{"compound": "Pt2GeSi", "system": "(100) film, film thickness ca. 8 Å, Miller indices {110} referred to the underlying tetragonal lattice", "method": "PBEsol", "N(E) within ~0.2 eV of E_F [states/eV per atom]": 0.285}
{"compound": "Zr4CN", "space_group": "No. 65", "method": "PW91", "N(E) within ~0.2 eV of E_F [states/eV per atom]": 0.635}
{"compound": "PdWO4", "space_group": "No. 65", "method": "LDA", "remark": "doubtful", "N(E) within ~0.2 eV of E_F [states/eV per atom]": 0.345}
{"compound": "NbPS", "space_group": "No. 71", "system": "(001) surface plane, 11.9 Å thin film", "method": "PBEsol", "N(E) within ~0.2 eV of E_F [states/eV per atom]": 0.324}
{"compound": "Fe2AsI", "space_group": "No. 99", "system": "sheet, 1-layer-thick film", "method": "PBE+D3(BJ)", "N(E) within ~0.2 eV of E_F [states/eV per atom]": 0.609, "spin polarisation in the vicinity of the Fermi level [%]": 6.27, "largest atomic spin magnetic moment [μ_B]": 2.397}
{"compound": "WVS4", "space_group": "No. 12", "system": "sheet, 4 layers thick", "method": "PBE+D3(BJ)", "N(E) within ~0.2 eV of E_F [states/eV per atom]": 0.490}
{"compound": "Ba2PdO3", "space_group": "No. 71", "system": "(100) surface plane, 5.8 Å thin film", "method": "r2SCAN", "N(E) within ~0.2 eV of E_F [states/eV per atom]": 0.489}
{"compound": "TaWO4", "space_group": "No. 65", "method": "PBE", "N(E) within ~0.2 eV of E_F [states/eV per atom]": 0.425}
{"compound": "MnCuZn2", "space_group": "No. 123", "system": "(110) surface plane, 5.8 Å thin film", "method": "LDA", "N(E) within ~0.2 eV of E_F [states/eV per atom]": 0.638, "spin polarisation in the vicinity of the Fermi level [%]": -27.81, "largest atomic spin magnetic moment [μ_B]": 3.588}
{"compound": "CuSn4", "space_group": "No. 68", "system": "(110) surface plane, 11.1 Å thin film", "method": "rev-vdW-DF2", "remark": "doubtful", "N(E) within ~0.2 eV of E_F [states/eV per atom]": 0.462}
{"compound": "RuCuAl4", "space_group": "I422", "system": "(100) surface, 12.0 Å film", "method": "PBE", "N(E) within ~0.2 eV of E_F [states/eV per atom]": 0.512}
{"compound": "hafnium ditelluride", "space_group": "No. 164", "method": "rev-vdW-DF2", "N(E) within ~0.2 eV of E_F [states/eV per atom]": 0.197, "mean carrier speed at the Fermi energy [10⁵ m/s]": 3.947}
{"compound": "TaMoN2", "space_group": "P-3m1", "system": "(10-10) surface, 9.9 Å film", "method": "LDA", "N(E) within ~0.2 eV of E_F [states/eV per atom]": 0.395}
{"compound": "Ge2SbAuTe5", "space_group": "No. 156", "method": "LDA", "N(E) within ~0.2 eV of E_F [states/eV per atom]": 0.649}
{"compound": "D022 NbPd3", "method": "r2SCAN", "N(E) within ~0.2 eV of E_F [states/eV per atom]": 0.443, "mean carrier speed at the Fermi energy [10⁵ m/s]": 4.840}
{"compound": "Ni2GaAs", "space_group": "No. 26", "method": "PBEsol", "N(E) within ~0.2 eV of E_F [states/eV per atom]": 0.345, "arithmetic mean of the Voigt and Reuss shear moduli [GPa]": 62.72, "modulus of elasticity (Hill average) [GPa]": 164.7}
{"compound": "Mo3Ge2Si4", "space_group": "C2/m", "method": "PBE", "remark": "doubtful", "N(E) within ~0.2 eV of E_F [states/eV per atom]": 0.110}
{"compound": "TaWN2", "space_group": "No. 156", "system": "(11-20) surface plane, 9.1 Å thin film", "method": "PBEsol", "N(E) within ~0.2 eV of E_F [states/eV per atom]": 0.425}
{"compound": "Ca3Cu2O4Cl2", "space_group": "I4/mmm", "system": "(101) surface, 3.8 Å film", "method": "r2SCAN", "N(E) within ~0.2 eV of E_F [states/eV per atom]": 0.289}
{"compound": "TaNbC2", "system": "(10-10) film, roughly 8 angstroms thick", "method": "PBEsol", "N(E) within ~0.2 eV of E_F [states/eV per atom]": 0.393}
{"compound": "CdZn", "space_group": "No. 187", "system": "(11-20) surface plane, 7.3 Å thin film", "method": "revPBE", "N(E) within ~0.2 eV of E_F [states/eV per atom]": 0.436}
{"compound": "LiZn", "system": "(111) film, t ≈ 11 Å, outermost Li atoms replaced with Cu", "method": "LDA", "N(E) within ~0.2 eV of E_F [states/eV per atom]": 0.377}
{"compound": "AuZn", "space_group": "No. 194", "method": "PBEsol+D3(BJ)", "N(E) within ~0.2 eV of E_F [states/eV per atom]": 0.257, "mean carrier speed at the Fermi energy [10⁵ m/s]": 10.75}
{"compound": "β-MgPd3", "space_group": "No. 221", "system": "(111) surface plane, 9.0 Å thin film", "method": "PBEsol", "N(E) within ~0.2 eV of E_F [states/eV per atom]": 0.919}
{"compound": "HfTi2N3", "space_group": "I4/mmm", "system": "(110) surface, 8.7 Å film", "method": "PBEsol", "N(E) within ~0.2 eV of E_F [states/eV per atom]": 0.468}
{"compound": "Au2Ag", "space_group": "No. 164", "system": "(0001) surface plane, 21.1 Å thin film", "method": "PBEsol+D3(BJ)", "N(E) within ~0.2 eV of E_F [states/eV per atom]": 0.280}
{"compound": "actinium dihydride", "space_group": "No. 225", "method": "LDA+SOC", "N(E) within ~0.2 eV of E_F [states/eV per atom]": 0.301, "mean carrier speed at the Fermi energy [10⁵ m/s]": 5.649}
{"compound": "LiMgPtSn", "space_group": "F-43m", "system": "(110) surface, 4.5 Å film", "method": "PBEsol", "N(E) within ~0.2 eV of E_F [states/eV per atom]": 0.463}
{"compound": "In", "space_group": "R-3m", "system": "(10-11) surface, 11.5 Å film", "method": "RPBE", "remark": "doubtful", "N(E) within ~0.2 eV of E_F [states/eV per atom]": 0.622}
{"compound": "AuInSn2", "space_group": "No. 123", "system": "(110) surface plane, 4.8 Å thin film", "method": "PBEsol", "remark": "doubtful", "N(E) within ~0.2 eV of E_F [states/eV per atom]": 0.511}
{"compound": "InPbTe2", "space_group": "No. 166", "system": "(11-20) surface plane, 4.5 Å thin film", "method": "PBE", "N(E) within ~0.2 eV of E_F [states/eV per atom]": 0.469}
{"compound": "VFe", "system": "(110) film, t ≈ 10 Å, outermost V atoms replaced with Al", "method": "PBEsol", "N(E) within ~0.2 eV of E_F [states/eV per atom]": 0.622, "spin polarisation in the vicinity of the Fermi level [%]": -0.41, "largest atomic spin magnetic moment [μ_B]": 1.044}